Computed values

Within r²SCAN, GaN$_{3}$Sr$_{3}$ in #176 is found to have a volumetric mass density of 4.63 g/cm^3, an energy above the convex hull of competing phases of -30 meV per atom and an E$_{coh}$ per atom of 4.02 eV atom⁻¹. Measurements on GaN3Sr3 (P63/m) find a density of 4.616 g/cm³ (hexagonal, 235 K, calculated from X-ray cell).
Within GGA-PBEsol, Cu$_{2}$MgSnTe$_{4}$ in #121 is found to have a shear modulus of elasticity of 18 GPa and a modulus of elasticity of 48 GPa.
Within vdW-DF-cx, As$_{4}$SiTe$_{7}$ in #164 is found to have a total magnetic moment per atom of 0.0 μ_B/atom.
Within r²SCAN, zinc blende GeSi in #216 is found to have a total magnetic moment per atom of 0.0 μ_B/atom.
MoO$_{3}$Y in #62 was studied in r2SCAN+U, where its enthalpy of formation equals -3.0 eV atom⁻¹.
FeTi2O5 in Cmcm was studied in HSE, where its total magnetic moment per atom equals 0.0 μ_B/atom.
Within r²SCAN, MgCdZn2S4 in I-42m is found to have an enthalpy of formation of -1.1 eV atom⁻¹.
MnP-type PdSi in Pnma was studied in r²SCAN, where its enthalpy of formation equals -0.5 eV atom⁻¹. In experiments on PdSi (Pnma), the formation enthalpy is -54 kJ/mol.
Within r2SCAN+D4, AsTeZr in #71 is found to have a shear modulus of elasticity of 47 GPa and a modulus of elasticity of 115 GPa.
Within r²SCAN, the (001) face of Cs$_{2}$GaLi$_{3}$O$_{4}$ in #72 is found to have an IP of 2.3 eV.
Within r²SCAN, F$_{6}$Rb$_{3}$Y in #139 is found to have a volumetric mass density of 3.25 g/cm^3, an energy above the convex hull of competing phases of 113 meV per atom and an E$_{coh}$ per atom of 4.62 eV atom⁻¹.
InRbTe$_{2}$ in #140 was studied in derived from DFT (r2SCAN), where its r2SCAN mean-field band gap underlying one-shot GW equals 1.53 eV.
The (20-1) surface of Fe7Co4Ga in P-1 was studied in r²SCAN, where its work function equals 4.9 eV.
Zr3WN6 in Cmc21 was studied in G0W0 with the Bethe-Salpeter equation (from r2SCAN), where its lowest direct exciton energy (G0W0+BSE) equals 2.66 eV and its E$_{b}$ (lowest singlet exciton, G0W0 QP levels) equals 0.222 eV.
Within HSE, CrNiO$_{4}$ in #13 is found to have an enthalpy of formation of -1.2 eV atom⁻¹.
Within AFQMC on cohesion (with the RPA's size correction), Al$_{2}$O$_{7}$Sb$_{2}$Sr in #155 is found to have an E$_{coh}$ (AFQMC) of 5.35 eV atom⁻¹ and a fraction of the cohesive energy due to electron correlation of 37 %.